Computed values

r2SCAN+rVV10 predicts that P63/mmc Li3P(0001) on I41/a CaWO4(001) has a work of separation of 0.642 J/m², a shortest interfacial contact distance of 1.87 Å and an interface dipole (ID) of -0.442 eV.

r2SCAN+rVV10 predicts that a film of YbHg(100) on Cu(100), fit 3 has a work of separation of 2.60 J/m², a shortest interfacial contact distance of 2.95 Å and a Φ(film) − Φ(substrate) of -1.33 eV.

r2SCAN+rVV10 gives the HfO$_2$(210) (polar orthorhombic hafnia structure)–Nb(110) interface (remark: this method failed a lab check: a work of adhesion's change between two substrates) a work of separation of 1.73 J/m², a min(W$_{sep}$, 2γ_metal) of 1.73 J/m² and a Young–Dupré contact angle of 108 deg.

r2SCAN+rVV10 gives P63/mcm Y5Ge3(0001) on P-3m1 CaMg2Bi2(0001) (remark: this method failed a lab check: work of separation) a work of separation of 2.11 J/m².

r2SCAN+rVV10 predicts that I4/mmm Bi2O2Se(112) on P21/m TiS3(101) has a work of separation of 0.384 J/m², a shortest interfacial contact distance of 2.92 Å and an interface dipole (ID) of -0.281 eV.

r2SCAN+rVV10 predicts that Fddd Ag2SO4(001) on P63mc GaN(11-20) has a work of separation of 1.19 J/m², a shortest interfacial contact distance of 1.92 Å and an interface dipole (ID) of 0.296 eV.

r2SCAN+rVV10 gives a film of Ge$_2$Sb$_2$Te$_5$(0001) on PbSe(111) a work of separation of 0.359 J/m², a shortest interfacial contact distance of 3.44 Å and an interface dipole (ID) of 0.289 eV.

r2SCAN+rVV10 predicts that a film of Ag(100) on BaMoO$_4$(101), fit 3 (remark: this method failed a lab check: work of separation) has a work of separation of 0.466 J/m².

r2SCAN+rVV10 gives Fm-3m TaN(100) on F-43m ScPtSb(100) (remark: this method failed a lab check: work of separation) a work of separation of 1.87 J/m².

r2SCAN+rVV10 predicts that a film of SiTe$_2$(0001) on AlGaAs$_2$(112) [zincblende (110)] (remark: this method failed a lab check: work of separation) has a work of separation of 0.316 J/m².

r2SCAN+rVV10 predicts that Fm-3m BaS(100) on P4mm BaTiO3(100) has a work of separation of 0.738 J/m², a shortest interfacial contact distance of 2.37 Å and an interface dipole (ID) of -1.08 eV.

r2SCAN+rVV10 predicts that a film of NbGe$_2$(0001) on PdCu$_3$(100), fit 3 has a work of separation of 3.50 J/m², a shortest interfacial contact distance of 2.44 Å and a Φ(film) − Φ(substrate) of -0.406 eV.

r2SCAN+rVV10 gives P-62m SrP(10-10) on I4/mmm Bi2O2Se(103) a work of separation of 1.46 J/m², a shortest interfacial contact distance of 2.36 Å and an interface dipole (ID) of -0.921 eV.

r2SCAN+rVV10 predicts that a film of NbAu$_2$(10$\bar{1}$0) on BaSiO$_3$(001) (remark: this method failed a lab check: work of separation) has a work of separation of 1.99 J/m².

r2SCAN+rVV10 gives a film of Ba$_3$In$_2$O$_6$(001) on BaZrN$_2$(001) a work of separation of 1.50 J/m², a shortest interfacial contact distance of 2.50 Å and an interface dipole (ID) of 0.589 eV.

r2SCAN+rVV10 gives a film of Sn(101) on Pt$_2$B(0001) a work of separation of 2.60 J/m², a shortest interfacial contact distance of 2.75 Å and a Φ(film) − Φ(substrate) of -1.36 eV.

r2SCAN+rVV10 predicts that a film of InAs(110) on Ca$_2$Ge(011) has a work of separation of 1.20 J/m², a shortest interfacial contact distance of 2.74 Å and an interface dipole (ID) of 1.86 eV.

r2SCAN+rVV10 gives P41212 MgAs4(100) on F-43m GaAs(110) a work of separation of 0.765 J/m², a shortest interfacial contact distance of 2.42 Å and an interface dipole (ID) of -0.0945 eV.

r2SCAN+rVV10 gives Pnnm RuAs2(001) on P63/mmc LiO(0001) a work of separation of 2.72 J/m², a shortest interfacial contact distance of 1.74 Å and an interface dipole (ID) of 1.68 eV.

r2SCAN+rVV10 predicts that a film of MgTe(11$\bar{2}$0) on MgB$_7$(011) has a work of separation of 1.24 J/m², a shortest interfacial contact distance of 2.27 Å and an interface dipole (ID) of -0.429 eV.

r2SCAN+rVV10 gives a film of Rh(110) on CuAlS$_2$(101), fit 2 (remark: this method failed a lab check: work of separation) a work of separation of 2.07 J/m².

r2SCAN+rVV10 predicts that a film of bcc W(110) on IrO$_2$(100), fit 3 has a work of separation of 4.64 J/m², a shortest interfacial contact distance of 1.92 Å and a Φ(film) − Φ(substrate) of -1.20 eV.

r2SCAN+rVV10 predicts that the Sr-terminated SrZrO$_3$(010) (orthorhombic perovskite type)–Pt(111) interface (remark: this method failed a lab check: a work of adhesion's change between two substrates) has a work of separation of 1.11 J/m², a min(W$_{sep}$, 2γ_metal) of 1.11 J/m² and a Young–Dupré contact angle of 118 deg.

r2SCAN+rVV10 gives a film of Ac(111) on Fe(110), fit 4 a work of separation of 2.94 J/m², a shortest interfacial contact distance of 2.75 Å and a Φ(film) − Φ(substrate) of -1.83 eV.

r2SCAN+rVV10 predicts that a film of PdSe(100) on MoO$_3$(100) has a work of separation of 0.497 J/m², a shortest interfacial contact distance of 2.12 Å and an interface dipole (ID) of -1.21 eV.

r2SCAN+rVV10 gives a film of Al(100) on ThGe(100) a work of separation of 1.74 J/m², a shortest interfacial contact distance of 2.53 Å and a Φ(film) − Φ(substrate) of 0.551 eV.

r2SCAN+rVV10 gives a film of AlInP$_2$(001) [zincblende (100)] on Ba$_2$NF(10$\bar{1}$4) a work of separation of 1.41 J/m², a shortest interfacial contact distance of 2.21 Å and an interface dipole (ID) of 2.88 eV.

r2SCAN+rVV10 gives a film of K$_2$Se(110) on CuInS$_2$(110) a work of separation of 0.802 J/m², a shortest interfacial contact distance of 2.62 Å and an interface dipole (ID) of -2.27 eV.

r2SCAN+rVV10 predicts that I-42d AgInSe2(101) on R-3 MgPdF6(01-12) has a work of separation of 0.599 J/m², a shortest interfacial contact distance of 2.04 Å and an interface dipole (ID) of -1.96 eV.

r2SCAN+rVV10 predicts that the BeAl$_2$O$_4$(101) (olivine type)–Ir(111) interface (remark: this method failed a lab check: a work of adhesion's change between two substrates) has a work of separation of 1.25 J/m², a min(W$_{sep}$, 2γ_metal) of 1.25 J/m² and a Young–Dupré contact angle of 125 deg.

r2SCAN+rVV10 gives a film of Ti$_5$Si$_4$(001) on Na(100) a work of separation of 1.25 J/m², a shortest interfacial contact distance of 2.86 Å and a Φ(film) − Φ(substrate) of 1.72 eV.

r2SCAN+rVV10 predicts that a film of CaCN$_2$(01$\bar{1}$2) on ZnSe(100) has a work of separation of 0.655 J/m², a shortest interfacial contact distance of 2.10 Å and an interface dipole (ID) of -1.58 eV.